Simulation summary

We ran PBEsol ΔSCF on r2SCAN+rVV10 geometries on a surface Rh atom (bonded to 9 Rh, and to In of the adsorbate; level with the adsorbate-free surface's top heavy atom; one of 3 alike) beside reacted InCl3 (split into ClIn (on Rh) and 2 × Cl (on Rh)) on bare Rh(111) surface (coverage = 1.01/nm2) (remark: its lab check passed, but had no case like this; other products may be lower) and found that its BE(Rh 3d5/2) relative to the Fermi edge with single-line experimental calibration is 306.81 eV and its Rh 3d5/2 chemical shift referenced to the substrate's own Rh 3d5/2 line is -0.40 eV.